Simulation summary

AlGaTa2O8 (space group Cm) by r²SCAN+D3(BJ) (remark: doubtful) -> hole effective mass mh* harmonically averaged over directions 2.868 m₀
BaZnSi2N4 (space group I-4) by HSE06 -> calculated smallest direct gap 1.849 eV